First-principles data

With DFT (r2SCAN), we obtain for Sr2FePdO6 (space group I4/m, tetragonal) a density of 6.13 g/cm³, an energy above competing phases of 39 meV/atom, a cohesive energy of 4.86 eV/atom and a states at Fermi level of 0.18 per eV per atom.
Calculations on YCuZnAs2 (space group P3m1, trigonal) with r2SCAN+rVV10 yield a density of 6.35 g/cm³, an energy above competing phases of 7 meV/atom and a cohesive energy of 4.07 eV/atom.
With r2SCAN+rVV10, we obtain for MgCdSe2 (space group Pmn21) a density of 4.50 g/cm³, an energy above competing phases of 14 meV/atom and a cohesive energy of 3.22 eV/atom.
Calculations on Sc3Sb (space group Cmcm, orthorhombic) with r2SCAN+rVV10 yield a density of 4.55 g/cm³, a cohesive energy of 4.51 eV/atom and a states at Fermi level of 0.926 per eV per atom.
Calculations on Mg6VO8 (space group Fm-3m, cubic) with r2SCAN+U yield a density of 3.64 g/cm³ and an energy above competing phases of 25 meV/atom.
Calculations on Hf2In (space group I4/mcm, tetragonal) with DFT (r2SCAN) yield a density of 11.72 g/cm³, an energy above competing phases of 114 meV/atom, a cohesive energy of 5.15 eV/atom and a states at Fermi level of 0.80 per eV per atom.
Calculations on MgH2Se2O8 (space group P2_1/c, monoclinic) with r2SCAN+rVV10 yield a density of 3.35 g/cm³, an energy above competing phases of 11 meV/atom and a cohesive energy of 3.85 eV/atom.
Calculations on Y5Tl3 (space group P63/mcm) with r2SCAN+rVV10 yield a density of 7.60 g/cm³, an energy above competing phases of 12 meV/atom, a cohesive energy of 4.08 eV/atom and a states at Fermi level of 1.07 per eV per atom.
With DFT (r2SCAN), we obtain for CuMg2GaS4 (space group Pmn2_1, orthorhombic) a density of 3.12 g/cm³, an energy above competing phases of 35 meV/atom and a cohesive energy of 3.91 eV/atom.
With DFT (r2SCAN), we obtain for OsSi2 (space group Cmce, orthorhombic) a density of 9.66 g/cm³, an energy above competing phases of -105 meV/atom and a cohesive energy of 6.30 eV/atom. In experiments on it, the density is 9.66 g/cm³ (orthorhombic, X-ray density, X-ray diffraction).
Calculations on GaVO4 (space group Cmcm, orthorhombic) with r2SCAN+U+rVV10 yield a density of 4.52 g/cm³.
With DFT (r2SCAN), we obtain for Nd4CuTe3 (space group Pm-3m) a density of 6.84 g/cm³, an energy above competing phases of 99 meV/atom and a states at Fermi level of 0.77 per eV per atom.
Calculations on CaNiSn3 (space group Cmmm, orthorhombic) with DFT (r2SCAN) yield a density of 6.30 g/cm³, an energy above competing phases of -2 meV/atom, a cohesive energy of 3.69 eV/atom and a states at Fermi level of 0.32 per eV per atom.
Calculations on PbHf24Si7O64 (space group P-42m, tetragonal) with DFT (r2SCAN) yield a density of 9.27 g/cm³, an energy above competing phases of 68 meV/atom and a cohesive energy of 7.37 eV/atom.
With DFT-PBEsol, we obtain for GaGeO3 (space group P-31m, trigonal) a density of 5.05 g/cm³ and an energy above competing phases of 44 meV/atom.
Calculations on TiNb3 (space group P4/mmm, tetragonal) with DFT (r2SCAN) yield a density of 7.62 g/cm³, an energy above competing phases of 38 meV/atom, a cohesive energy of 5.96 eV/atom and a states at Fermi level of 1.31 per eV per atom.
Calculations on LaTiN2 (space group Pmmn, orthorhombic) with DFT (r2SCAN) yield a density of 6.37 g/cm³, an energy above competing phases of 22 meV/atom, a cohesive energy of 6.26 eV/atom and a states at Fermi level of 0.39 per eV per atom.
With DFT (r2SCAN), we obtain for rock salt ScN a density of 4.30 g/cm³ and a cohesive energy of 6.59 eV/atom. In experiments on it, the density is 4.21 g/cm³ (cubic, theoretical (fully dense) density) and the cohesive energy is 6.7 eV per atom (rock-salt).
With DFT (r2SCAN), we obtain for Sm6MoO12 (space group R-3, rhombohedral) a density of 7.18 g/cm³ and an energy above competing phases of 5 meV/atom.
With DFT-PBEsol, we obtain for Hf2MoTl (space group P4/mmm, tetragonal) a density of 13.83 g/cm³, an energy above competing phases of -29 meV/atom and a states at Fermi level of 0.60 per eV per atom.
With DFT (r2SCAN), we obtain for CuAl3P2Se2 (space group P-4m2) a density of 3.60 g/cm³, an energy above competing phases of 6 meV/atom and a cohesive energy of 4.06 eV/atom.
Calculations on MgSn(BO3)2 (space group R-3) with DFT (r2SCAN) yield a density of 4.51 g/cm³, an energy above competing phases of -22 meV/atom and a cohesive energy of 5.95 eV/atom.
With r2SCAN+rVV10, we obtain for Zn2GeSiN4 (space group P2_1, monoclinic) a density of 5.55 g/cm³, an energy above competing phases of 6 meV/atom and a cohesive energy of 4.62 eV/atom.
With r2SCAN+U, we obtain for FeGa2O4 (space group Imma, orthorhombic) a density of 5.90 g/cm³ and an energy above competing phases of 17 meV/atom.